Computed values

[DFT (r2SCAN)] La₈RuPd₂C [P2/m, monoclinic]: plasma frequency = 1.92 eV, rms Fermi velocity = 2.23 ×10⁵ m/s, resistivity times mean free path = 32.7 ×10⁻¹⁶ Ω m², lowest plasma frequency = 1.45 eV, highest plasma frequency = 2.27 eV, resistivity times mean free path along best axis = 24.8 ×10⁻¹⁶ Ω m²
[r2SCAN+rVV10] gibbsite aluminum hydroxide: mean Bader basin volume (Al) = 3.2 Å³, mean Bader basin volume (O) = 14.3 Å³, mean Bader basin volume (H) = 1.9 Å³
[hybrid DFT (HSE06)] InVCl2F [P4/mmm]: calculated band gap = 2.25 eV
[r2SCAN+U+rVV10] C₈H₁₄CoO₁₂ [P1̄, triclinic]: mean Bader charge (Co) = 1.49 e, mean Bader charge (H) = 0.49 e, mean Bader charge (C) = 0.83 e, mean Bader charge (O) = -1.25 e
[DFT (r2SCAN)] Ca₃AgGa₃ [C2/m, monoclinic] (remark: metallic, and in good metals electrons carry most of the heat): bulk over shear modulus = 2.19, longitudinal sound speed = 4.22 km/s, transverse sound speed = 2.25 km/s, mean sound speed = 2.51 km/s, Debye temperature = 258 K, minimum lattice thermal conductivity = 0.58 W/(m K)
[DFT (r2SCAN)] Na₂In₂B₂P₄O₁₆(OH)₂ [P2₁/c, monoclinic]: shear modulus = 38.3 GPa, Young's modulus = 96.7 GPa, Poisson ratio = 0.26, density = 3.53 g/cm³, hydrostatic bulk modulus = 66.7 GPa, universal anisotropy index = 0.24; vs experiment: Na2In2B2P4O16(OH)2 (monoclinic): density 3.513 g/cm³ (calculated from X-ray cell)
[r2SCAN+rVV10 shifted to the HSE06 gap] TlH₂SCl [Pmma, orthorhombic]: refractive index at long wavelengths = 1.92, electronic permittivity = 3.70, refractive index at 589 nm = 1.99, birefringence at long wavelengths = 0.040, birefringence at 589 nm = 0.055, Abbe number = 18
[r2SCAN shifted to the HSE06 gap] Mg₂ScTaN₄ [P2/m, monoclinic]: refractive index at long wavelengths = 2.74, electronic permittivity = 7.51, refractive index at 589 nm = 2.98, birefringence at long wavelengths = 0.265, birefringence at 589 nm = 0.355, onset of direct absorption at 1 per μm = 2.46 eV